Calculated properties

alpha-Sn in Fd-3m, (311) surface, 9.9 Å film, hydrogen-capped | HSE06 | theoretical smallest direct gap 1.279 eV [lab value: bulk Sn (α (gray tin), Fd-3m): band gap 0.0 eV (zero-gap)]
RbAgI2 in I-4m2, tetragonal, (100) face, 4.5 Å film | r2SCAN | theoretical smallest direct gap 3.018 eV
Ba2MgO3 in C2/c, monoclinic, (001) face, 6.2 Å film | HISS | theoretical smallest direct gap 4.218 eV
LiBaP in P63/mmc, (11-20) surface, 6.7 Å film | vdW-DF3-opt2 | theoretical smallest direct gap 0.189 eV